hybrid DFT (HSE06) predicts that the As-Ge pair (AsC–GeC) in diamond (C) has a M_tot (q = +1) of 0 μB.

hybrid DFT (HSE06) gives the Hf-vacancy pair (HfAl–VO) in θ-Al₂O₃ (remark: Hf_Al–v_O(+3) is lower with its parts further apart) a M_tot (q = +3) of 0 μB.